Within PBEsol, Ca/Si co-substituted GaN in the layered hexagonal phase, kept flat, with cation-site fractions of 8.33% and 8.33%, respectively (relaxed lattice parameters and positions (zero stress), one Ga₄₀Ca₄Si₄N₄₈ SQS, no configurational averaging) (remark: not checked against measurements) is found to have a unit-cell edge length a of 3.368 Å and a lattice constant c of 4.578 Å.